Calculated properties

With DFT-HSE06, we obtain for the AgBaP (10-12) surface in P6_3/mmc, hexagonal (AgP-terminated, with 2 Ba beneath, from the bulk band edges) an ionization energy of 3.0 eV.